First-principles data

Task: estimate the PET-OMat-S (machine-learned potential) result for RbSc₅Te₂Se₆ in Cm, #8.
Answer: formation energy from the elements -1.58 eV atom⁻¹

Q: What does SevenNet-0 (machine-learned potential) give for VCrFe₂ in F4̄3m, #216?
A: The formation energy from the elements is -0.05 eV atom⁻¹.

Task: estimate the DFT (LDA) result for a two-dimensional structure of GeSeTe in P2₁/m, #11 (1-layer-thick film) (remark: doubtful: it includes the strain energy of another functional's geometry).
Answer: formation energy from the elements 0.02 eV atom⁻¹

Task: estimate the PBEsol+D3(BJ) result for Al3Ga5C6 in Pm (remark: doubtful: it includes the strain energy of another functional's geometry).
Answer: formation energy from the elements 0.30 eV atom⁻¹

Task: estimate the PET-MAD-S 1.6 (machine-learned potential) result for ZrNbTaAu₂ in Cmcm, #63.
Answer: formation energy from the elements -0.30 eV atom⁻¹

Task: estimate the DFT-PBEsol result for Ta₂TiW₃Mo₁₀ in Pmmm, #47.
Answer: formation energy from the elements -0.11 eV atom⁻¹

Q: What does AM05 give for AgAlSTe in I2₁2₁2₁, #24?
A: The formation energy from the elements is -0.44 eV atom⁻¹.

Q: What does hybrid DFT (HSE06) give for BaCaCdAs₂ in Cmc2₁, #36?
A: The formation energy from the elements is -1.13 eV atom⁻¹.

Task: estimate the DFT (r2SCAN) result for SrMoO₄ in P2₁/c, #14.
Answer: formation energy from the elements -2.72 eV atom⁻¹
Measurements on SrMoO4 (I41/a) find a formation enthalpy of -370 kcal/mol, or -2.67 eV/atom (298 K).

Task: estimate the WC result for Mg2HgZnSe4 in I-42m.
Answer: formation energy from the elements -0.83 eV atom⁻¹

Task: estimate the DFT-PBEsol result for La₄Ni₅PtMn₂Si₈ in I4̄2m, #121.
Answer: formation energy from the elements -0.81 eV atom⁻¹

Q: What does hybrid DFT (HSE06) give for Sn₃Ge₂Si in I4̄m2, #119 (remark: doubtful: it includes the strain energy of another functional's geometry)?
A: The formation energy from the elements is 0.07 eV atom⁻¹.

Task: estimate the hybrid DFT (HSE06) result for K2Na2PdPtAs4 in C2/m.
Answer: formation energy from the elements -0.62 eV atom⁻¹

Task: estimate the hybrid DFT (HSE06) result for Sc3SiN in P4/mbm (remark: doubtful: it includes the strain energy of another functional's geometry).
Answer: formation energy from the elements -1.21 eV atom⁻¹

Q: What does DFT-PBEsol give for Y₄Mg₆SiGe₃ in P1, #1?
A: The formation energy from the elements is -0.52 eV atom⁻¹.

Q: What does hybrid DFT (HSE06) give for Ba₆TiO₈ in Fm3̄m, #225 (remark: doubtful: two programs disagree under PBEsol)?
A: The formation energy from the elements is -2.75 eV atom⁻¹.